Calculated properties

Crystal, Symmetry, Functional, Mean atomic volume [Å³ per atom]
SrCuAlSi2, I-4m2, r²SCAN, 18.4